Calculated properties

HSE06+D3(BJ) run on Sn2Ge2SSe7 in P3m1, #156, neutral V_Se (site 6 of 7), 36-atom cell finished: calculated widest gap near the Fermi level = 0.384 eV, calculated gap between filled and empty levels = 0.384 eV
hybrid DFT (HSE06) run on LiK2Sb in Cmcm, #63, Co_Li, 1 in 8 finished: calculated widest gap near the Fermi level = 1.437 eV, calculated gap between filled and empty levels = 1.437 eV, net spin moment of the cell = 2 μB, largest spin moment on one atom = 2.025 μB
hybrid DFT (HSE06) run on Rb2CuTaS4 in Fddd, neutral S vacancy, 32-atom cell finished: calculated widest gap near the Fermi level = 2.571 eV, calculated gap between filled and empty levels = 2.571 eV
optB86b-vdW run on NiBaO3 in P63mc, #186, Ag_Ni, 1 in 6 finished: calculated widest gap near the Fermi level = 0.420 eV, calculated gap between filled and empty levels = 0.000 eV
DFT (LDA) run on Mo2WSe2Te4 in P-6m2, #187, neutral H_i, 36-atom cell finished: calculated widest gap near the Fermi level = 0.564 eV, calculated gap between filled and empty levels = 0.000 eV
GAM run on CrCoCu2O4 in C2/m, #12, vanadium incorporated on the Cr sublattice, 1 in 4 (remark: doubtful) finished: calculated widest gap near the Fermi level = 0.257 eV
HISS run on TiPbO3 in C2/c, #15, P_O (site 2 of 3), 1 in 24 (remark: doubtful) finished: calculated widest gap near the Fermi level = 1.869 eV
hybrid DFT (HSE06) run on Zn2Cd4Mg2PTe7 in Cm, #8, close pair finished: calculated widest gap near the Fermi level = 1.776 eV, calculated gap between filled and empty levels = 0.000 eV
DFT-PBEsol run on MgF2 in Pbcn finished: calculated widest gap near the Fermi level = 7.068 eV, calculated gap between filled and empty levels = 7.068 eV [measured: MgF2 (P42/mnm): optical gap 11.8 eV (single crystal, approximate one-photon absorption edge)]
r2SCAN0 run on Al2InSc3N6 in Pmmm, #47, neutral N_i, 48-atom cell finished: calculated widest gap near the Fermi level = 2.545 eV, calculated gap between filled and empty levels = 2.545 eV, net spin moment of the cell = 1 μB, largest spin moment on one atom = 0.239 μB
hybrid DFT (HSE06) run on MgLu2TiO6 in P21/c, Fe substituting for Ti, 1 in 4 (remark: doubtful) finished: calculated widest gap near the Fermi level = 2.239 eV
hybrid DFT (HSE06) run on Sc4Y3N7 in R-3m, #166, neutral V_Sc (site 2 of 2), 42-atom cell (remark: doubtful: the moment doesn't fit the electron count, so bands are partly filled on this k-mesh) finished: calculated widest gap near the Fermi level = 0.809 eV, calculated gap between filled and empty levels = 0.000 eV, net spin moment of the cell = 2.5 μB, largest spin moment on one atom = 0.348 μB
MS0 run on LiNbTe2 in P63/mmc finished: calculated widest gap near the Fermi level = 0.692 eV, calculated gap between filled and empty levels = 0.692 eV
TASK run on Cu2NaK3P2 in Pm, #6, Ba_K (site 2 of 3), 1 in 12 finished: calculated widest gap near the Fermi level = 1.520 eV, calculated gap between filled and empty levels = 0.000 eV
DFT (r2SCAN) run on AlGa4InN6 in R3, #146, neutral In_Ga (site 1 of 2), 24-atom cell finished: calculated widest gap near the Fermi level = 2.036 eV, calculated gap between filled and empty levels = 2.036 eV
B1WC run on dreyerite (VBiO4) finished: calculated widest gap near the Fermi level = 3.724 eV, calculated gap between filled and empty levels = 3.724 eV